First-principles data

Task: estimate the r2SCAN+rVV10 result for the P21/c phase of ZrO$_2$ (pinned to the (101) surface mesh of the polar phase at +1% biaxial strain, own lowest-energy film orientation) (remark: not checked against measurements).
Answer: shortest edge of the pseudocubic cell 5.048 Å, middle edge of the pseudocubic cell 5.111 Å and longest edge of the pseudocubic cell 5.326 Å

Q: What does GGA-PBEsol give for monoclinic (P21/c) HfO2 with Mg on 3.12% of the cation sites and compensating vacancies on 1.56% of the O sites (stress-free, one quasi-random Hf31MgO63 cell) (remark: not checked against measurements)?
A: The shortest edge of the pseudocubic cell is 5.102 Å, the middle edge of the pseudocubic cell is 5.168 Å and the longest edge of the pseudocubic cell is 5.271 Å.

Q: What does LDA give for antipolar orthorhombic (Pbca) ZrO2 with Mg on 3.12% of the cation sites and compensating vacancies on 1.56% of the O sites (clamped to the polar phase's (111) plane at -3% biaxial strain, in its own lowest orientation, one quasi-random Zr31MgO63 cell) (remark: not checked against measurements)?
A: The shortest edge of the pseudocubic cell is 4.945 Å, the middle edge of the pseudocubic cell is 4.996 Å and the longest edge of the pseudocubic cell is 5.143 Å.

Q: What does GGA-PBEsol give for antipolar orthorhombic (Pbca) HfO2 (clamped to the polar phase's (101) plane at +1% biaxial strain, in its own lowest orientation) (remark: not checked against measurements)?
A: The shortest edge of the pseudocubic cell is 5.014 Å, the middle edge of the pseudocubic cell is 5.068 Å and the longest edge of the pseudocubic cell is 5.240 Å.

Task: estimate the r2SCAN+rVV10 result for Y/Nb co-doped tetragonal ZrO$_2$ (P42/nmc) with 12.5% Y and 12.5% Nb on the cation sites (stress-free, Zr$_{24}$Y$_4$Nb$_4$O$_{64}$ SQS supercell, one configuration) (remark: not checked against measurements).
Answer: shortest edge of the pseudocubic cell 5.108 Å, middle edge of the pseudocubic cell 5.124 Å and longest edge of the pseudocubic cell 5.198 Å

Q: What does GGA-PBEsol give for Ge-doped t-Hf$_{0.5}$Zr$_{0.5}$O$_2$ (P42/nmc, 6.25% Ge on cation sites) (lattice-matched to the polar phase's (001) plane under -3% biaxial strain, own minimum-energy orientation, cation disorder from a single Hf$_{15}$Zr$_{15}$Ge$_2$O$_{64}$ SQS) (remark: not checked against measurements; the tetragonal cell is distorted, and is tetragonal only on average)?
A: The shortest edge of the pseudocubic cell is 4.864 Å, the middle edge of the pseudocubic cell is 5.109 Å and the longest edge of the pseudocubic cell is 5.275 Å.

Q: What does r2SCAN+rVV10 give for O-deficient, Lu-doped monoclinic HfO$_2$ (P21/c), 12.5% of cation sites holding Lu and 3.12% of O sites empty for charge neutrality (stress-free, Hf$_{28}$Lu$_4$O$_{62}$ SQS supercell, one configuration) (remark: not checked against measurements)?
A: The shortest edge of the pseudocubic cell is 5.145 Å, the middle edge of the pseudocubic cell is 5.181 Å and the longest edge of the pseudocubic cell is 5.302 Å.

Task: estimate the r2SCAN+rVV10 result for antiferroelectric orthorhombic (Pbca) HfO$_2$ doped with nitrogen at 6.25% of the anion sites and compensated by vacancies at 3.12% of the oxygen sites (no applied stress or strain, modeled with a Hf$_{32}$O$_{58}$N$_4$ cell) (remark: not checked against measurements).
Answer: shortest edge of the pseudocubic cell 5.009 Å, middle edge of the pseudocubic cell 5.073 Å and longest edge of the pseudocubic cell 5.196 Å

Task: estimate the LDA result for La,Ti-codoped m-Hf$_{0.5}$Zr$_{0.5}$O$_2$ (P21/c), 6.25% La and 3.12% Ti per cation site, compensating V_O on 1.56% of O sites (stress-free, Zr$_{15}$Hf$_{14}$La$_2$TiO$_{63}$ SQS supercell, one configuration) (remark: not checked against measurements).
Answer: shortest edge of the pseudocubic cell 5.115 Å, middle edge of the pseudocubic cell 5.181 Å and longest edge of the pseudocubic cell 5.235 Å

Q: What does GGA-PBEsol give for O-deficient, Cr-doped monoclinic Hf$_{0.5}$Zr$_{0.5}$O$_2$ (P21/c), 12.5% of cation sites holding Cr and 3.12% of O sites empty for charge neutrality (stress-free, Hf$_{14}$Zr$_{14}$Cr$_4$O$_{62}$ SQS supercell, one configuration) (remark: not checked against measurements)?
A: The shortest edge of the pseudocubic cell is 5.064 Å, the middle edge of the pseudocubic cell is 5.174 Å and the longest edge of the pseudocubic cell is 5.221 Å.

Q: What does GGA-PBEsol give for Al/Ta co-doped tetragonal Hf$_{0.5}$Zr$_{0.5}$O$_2$ (P42/nmc) with 6.25% Al and 6.25% Ta on the cation sites (lattice-matched to the polar phase's (001) plane under -2% biaxial strain, own minimum-energy orientation, cation disorder from a single Hf$_{14}$Zr$_{14}$Al$_2$Ta$_2$O$_{64}$ SQS) (remark: not checked against measurements; the tetragonal cell is distorted, and is tetragonal only on average)?
A: The shortest edge of the pseudocubic cell is 4.896 Å, the middle edge of the pseudocubic cell is 5.138 Å and the longest edge of the pseudocubic cell is 5.248 Å.

Task: estimate the GGA-PBEsol result for O-deficient, La-doped monoclinic Hf$_{0.5}$Zr$_{0.5}$O$_2$ (P21/c), 6.25% of cation sites holding La and 1.56% of O sites empty for charge neutrality (lattice-matched to the polar phase's (001) plane under -3% biaxial strain, own minimum-energy orientation, cation disorder from a single Hf$_{15}$Zr$_{15}$La$_2$O$_{63}$ SQS) (remark: not checked against measurements).
Answer: shortest edge of the pseudocubic cell 4.908 Å, middle edge of the pseudocubic cell 5.113 Å and longest edge of the pseudocubic cell 5.409 Å

Task: estimate the HSE06 result for Dy-doped, O-deficient tetragonal HfO$_2$ (P42/nmc) with Dy on 12.5% of cation sites and compensating vacancies on 3.12% of O sites (stress-free, Hf$_{28}$Dy$_4$O$_{62}$ SQS supercell, one configuration) (remark: not checked against measurements; the tetragonal cell is distorted, and is tetragonal only on average).
Answer: shortest edge of the pseudocubic cell 5.120 Å, middle edge of the pseudocubic cell 5.124 Å and longest edge of the pseudocubic cell 5.142 Å

Task: estimate the r2SCAN+rVV10 result for tetragonal (P42/nmc) ZrO2 with La on 12.5% of the cation sites and compensating vacancies on 3.12% of the O sites (stress-free, one quasi-random Zr28La4O62 cell) (remark: not checked against measurements).
Answer: shortest edge of the pseudocubic cell 5.157 Å, middle edge of the pseudocubic cell 5.161 Å and longest edge of the pseudocubic cell 5.216 Å

Q: What does GGA-PBEsol give for Be-doped, O-deficient tetragonal Hf$_{0.5}$Zr$_{0.5}$O$_2$ (P42/nmc) with Be on 6.25% of cation sites and compensating vacancies on 3.12% of O sites (stress-free, Hf$_{15}$Zr$_{15}$Be$_2$O$_{62}$ SQS supercell, one configuration) (remark: not checked against measurements)?
A: The shortest edge of the pseudocubic cell is 5.045 Å, the middle edge of the pseudocubic cell is 5.055 Å and the longest edge of the pseudocubic cell is 5.141 Å.

Task: estimate the GGA-PBEsol result for P21/c Hf$_{0.5}$Zr$_{0.5}$O$_2$ with 12.5% of the cations replaced by Ga and 12.5% by Ta (stress-free, Hf$_{12}$Zr$_{12}$Ga$_4$Ta$_4$O$_{64}$ SQS supercell, one configuration) (remark: not checked against measurements).
Answer: shortest edge of the pseudocubic cell 5.067 Å, middle edge of the pseudocubic cell 5.111 Å and longest edge of the pseudocubic cell 5.285 Å